Task: estimate the DFT (r2SCAN) result for rhombohedral LaMoN$_{3}$ (space group R3c, No. 161).
Answer: ρ$_{calc}$ 7.00 g cm⁻³, E$_{hull}$ (compound itself excluded from the hull) -7 meV/atom and E$_{coh}$ 5.88 eV atom⁻¹

Task: estimate the DFT (r2SCAN) result for Cd3(BO3)2 (space group R-3c).
Answer: ρ$_{calc}$ 6.06 g cm⁻³, E$_{hull}$ (compound itself excluded from the hull) 55 meV/atom and E$_{coh}$ 4.83 eV atom⁻¹